Computed values

When C₁₅H₁₅MnN₄O₅ (P1̄) is calculated with r2SCAN+rVV10, the formation energy is -0.29 eV atom⁻¹.

When CaLaInSn (F4̄3m) is calculated with DFT (r2SCAN), the formation energy is -0.66 eV atom⁻¹.

When ZrMnC (P6̄2m) is calculated with DFT (r2SCAN), the formation energy is -0.24 eV atom⁻¹.

We ran DFT (r2SCAN) on SrCuGa2Si (Imm2) and found that its formation energy is -0.39 eV atom⁻¹.

We ran DFT (r2SCAN) on CuAu₆ (R3̄m) and found that its formation energy is 0.02 eV atom⁻¹.

We ran r2SCAN+rVV10 on KYCl₄ (P2/c) and found that its formation energy is -2.57 eV atom⁻¹.

When Tl₃Tb₂SbSe₆ (C2/m) is calculated with r2SCAN+rVV10, the formation energy is -1.20 eV atom⁻¹.

When K₂UPuS₆ (P2₁/c) is calculated with r2SCAN+rVV10, the formation energy is -1.54 eV atom⁻¹.

We ran r2SCAN+rVV10 on C₁₃H₁₆N₄O₂ (P1̄) and found that its formation energy is -0.23 eV atom⁻¹.

When Rb₃NdBi₂Se₆ (C2/m) is calculated with r2SCAN+rVV10, the formation energy is -1.29 eV atom⁻¹.

We ran DFT (r2SCAN) on Ba2Pd6InSb (R-3m) and found that its formation energy is -0.62 eV atom⁻¹.

We ran DFT (r2SCAN) on Sr₂MgRh₃As₄ (P4̄m2) and found that its formation energy is -0.84 eV atom⁻¹.

We ran DFT (r2SCAN) on HfNbSn (I4mm) and found that its formation energy is -0.26 eV atom⁻¹.

When CuCr₄O₁₂ (C2) is calculated with r2SCAN+U, the formation energy is -1.48 eV atom⁻¹.

We ran DFT (r2SCAN) on Ba₂CuPtO₆ (P3̄m1) and found that its formation energy is -1.63 eV atom⁻¹.

We ran DFT (r2SCAN) on SrPd2Ge (P63/mmc) and found that its formation energy is -0.69 eV atom⁻¹.